Computed values

tetragonal InGaN2 (I-42d), lead substitutional on gallium (PbGa), 1 in 8; PBEsol+D3(BJ) (remark: doubtful: it includes the strain energy of another functional's geometry); substitution energy: 3.1 eV
δ-MoN (P63mc), Cl substituting for N (site 2 of 2), 1 in 16; DFT (LDA) (remark: doubtful: it includes the strain energy of another functional's geometry); substitution energy: 4.2 eV
6R-TaS2 (R3m), selenium substitutional on sulfur (SeS) (site 4 of 4), 1 in 16; PET-OMAD-S (machine-learned potential) (remark: doubtful: it includes the strain energy of another functional's geometry); substitution energy: 0.5 eV
orthorhombic Ti2CN (Pmmn), sulfur substitutional on nitrogen (SN), 1 in 8; SevenNet-0 (machine-learned potential); substitution energy: 1.6 eV
tetragonal ReMoO6 (P4mm), tantalum substitutional on molybdenum (TaMo), 1 in 4; DFT-PBE (remark: doubtful); substitution energy: -2.4 eV
trigonal Pt4SSe6Te (P3m1), chlorine substitutional on selenium (ClSe) (site 3 of 6), 1 in 24; optB88-vdW (remark: doubtful: it includes the strain energy of another functional's geometry); substitution energy: 0.0 eV
cubic PtPdSi (F-43m), iron substitutional on palladium (FePd), 1 in 8; MACE-MPA-0 (machine-learned potential); substitution energy: 1.0 eV
orthorhombic Cd3HgS2Se2 (Pmm2), iodine substitutional on selenium (ISe) (next to 2 Cd and 2 Hg), 1 in 8; PET-MAD-S 1.6 (machine-learned potential); substitution energy: 0.1 eV